Computed values

Crystal & Case & Functional & Remark & N↑ − N↓ in the atom's Voronoi cell [electrons] \\
\hline
diamond cubic silicon & F at an interstitial site complexed with a Zn substitutional (F$_{\mathrm{i}}$–Zn$_{\mathrm{Si}}$), charge +1, spin 1, about Cs symmetry, nucleus: Si with 4 Si at 2.36 to 2.37 Å, 3.69 Å from the atom with the most spin, mean of 6 alike & PBEsol on HSE06 geometries & the ground state is unsure; not fully relaxed; sensitive to the k-mesh & 0.024 \\